Calculated properties

formula, symmetry, system, theory, remark, result
manganese palladium silicide MnPd5Si, "P4/mmm, no. 123", "neutral palladium-site vacancy (11-fold site), 28-atom cell, μ_i = μ_i(pure element)", DFT (PBEsol), -, formation energy 1.85 eV
intermetallic Y2RuIn3, "P6_3/mmc, no. 194", -, DFT (PBEsol), -, electronic density of states near the Fermi level (within about 0.4 eV) 0.582 states/eV per atom; Hill shear modulus 49.24 GPa; VRH Young's modulus 125.8 GPa; elastic tensor component C11 141.0 GPa; elastic tensor component C12 73.92 GPa; elastic tensor component C13 57.20 GPa
Ag3TeS3F, "R3m, no. 160", -, M06-HF, -, calculated energy gap 7.58 eV
intermetallic MgRhCuSn, "F-43m, no. 216", "(110) facet, 6.7 Å thick film", BEEF-vdW, doubtful: it includes the strain energy of another functional's geometry, γ_surf 0.92 J/m^2
intermetallic V3Ru3Ga2, "R3m, no. 160", "(11-20) facet, 6.3 Å thick film", DFT (r2SCAN), -, electronic density of states near the Fermi level (within about 0.2 eV) 0.806 states/eV per atom
MgCuAs, Pnma, "neutral Mg vacancy (9-fold site), 48-atom cell", DFT (r2SCAN), -, average outward relaxation of the first-neighbor shell around the defect -0.033 Å; largest atomic shift in the host crystal 0.151 Å
intermetallic Fe2Co3, -, "(0001)-oriented film, thickness ≈ 8 Å, indexed as {111} in the underlying cubic cell, Mn substituted for the outermost Co", DFT-LDA, -, magnetic moment per atom 2.35 μ_B/atom
Ta4Nb4AsP7, "Cm, no. 8", "zirconium substitutional on tantalum (site 2 of 4), 1 out of 8", DFT (r2SCAN), -, a 15.30 Å; cell length b 3.357 Å; lattice constant c 12.01 Å; mean distance between the dopant and its 6 nearest neighbours 2.605 Å; atomic volume change ΔΩ/Ω_0 1.109 %
Ga2SSe2, "Cm, no. 8", -, DFT (PBEsol), -, lowest optical phonon frequency at Γ (imaginary shown as negative) 42.46 cm⁻¹
Zr2Al2Si2C5, "R-3m, no. 166", "germanium substitutional on carbon (4-fold site), 1 out of 15", MACE-MPA-0 (machine-learned potential), -, energy of substitution 2.95 eV
YSc4N5, C2/m, -, MACE-MPA-0 (machine-learned potential), without LO-TO splitting, top zone-centre optical mode 613 cm⁻¹
CdHgSSe, "Pmn2_1, no. 31", "(100) facet, 4.2 Å thick film", HISS, -, valence band maximum below the vacuum level 6.63 eV
intermetallic Mg4Sn3, "Immm, no. 71", "(001) facet, 11.3 Å thick film", DFT (r2SCAN), -, γ_surf 0.73 J/m^2
strontium arsenide SrAs, "P-6m2, no. 187", "(11-20) facet, 9.6 Å thick film", hybrid DFT (HSE06), doubtful: this k-mesh is coarse for a metal, electron affinity χ 2.22 eV
niobium palladium arsenide Nb5Pd4As4, -, "(110)-oriented film, thickness ≈ 7 Å, Au substituted for the outermost Pd", DFT-LDA, -, E_vac − E_F 5.00 eV
Ti3S, Cmcm, "Cl substituting for S, 1 in 6", r2SCAN+D3(BJ)-ATM, -, electronic density of states near the Fermi level (within about 0.4 eV) 0.738 states/eV per atom
Cs2AgVS4, Fddd, "Ti substituting for V, 1 in 4", hybrid DFT (HSE06), "doubtful: a hybrid seldom loses a moment, so this one has probably kept a false state from its start", calculated largest energy gap near the Fermi level 2.285 eV; calculated energy of the lowest unoccupied state relative to the highest occupied state 0.000 eV; net spin magnetisation per cell 0.000 μ_B; highest spin magnetic moment among all atomic sites 0.043 μ_B
barium silver silicide BaAgSi, -, "(11-20)-oriented film, thickness: approx. 11 Å, indexing: ordered cell, substitution: Zn for outermost Ag", hybrid DFT (HSE06), -, calculated energy gap 0.00 eV
BaGeAs2, "I-42d, no. 122", "(110) facet, 7.9 Å thick film", r2SCAN+D3(BJ)-ATM, -, γ_surf 0.53 J/m^2
gold aluminum sulfide AuAlS2, "R-3m, no. 166", -, DFT (PBEsol), without LO-TO splitting, top zone-centre optical mode 473 cm⁻¹
BaPb3O4, Pm, -, HSE06+D3, doubtful: the cell and its end members may not have kept one structure, mixing energy relative to PbO and BaO in the Pbcm structure -34.95 meV atom⁻¹
Ge2O3, R-3, "sheet, 1 layer", rev-vdW-DF2, -, electron affinity χ 2.45 eV
intermetallic Co8Al7W, "I4/mmm, no. 139", dopants close together, DFT (r2SCAN), -, d_min(W–W) 2.983 Å
Ca2FeN2, C2/m, "(001) surface, 11.2 Å film", DFT (PBEsol), not the ground state, electron affinity χ 1.67 eV